Simulation summary

KCa₂La₂Fe₂TiSbO₁₂ [No. 2] by r2SCAN → elongation of the equilibrium shape 1.08, flatness of the equilibrium shape 6.9, share of the equilibrium shape on its main form of face 80 %, mean surface energy of the equilibrium shape 0.31 J/m², formation energy of a 5 nm particle -2.694 eV per atom, sphericity of the equilibrium shape 0.51
In₁₇N₁₂ [No. 115] by r2SCAN+rVV10 → elongation of the equilibrium shape 1, flatness of the equilibrium shape 2.29, share of the equilibrium shape on its main form of face 56 %, mean surface energy of the equilibrium shape 0.95 J/m², formation energy of a 5 nm particle 0.068 eV per atom, sphericity of the equilibrium shape 0.78
CuGaTeSe [No. 24] by r2SCAN+rVV10 → elongation of the equilibrium shape 1.11, flatness of the equilibrium shape 1.04, share of the equilibrium shape on its main form of face 30 %, mean surface energy of the equilibrium shape 0.53 J/m², formation energy of a 5 nm particle -0.313 eV per atom, sphericity of the equilibrium shape 0.93
Ge₃Sb₂Se₆ [No. 156] by r2SCAN+D4 (remark: with most of the surface rearranged) → elongation of the equilibrium shape 1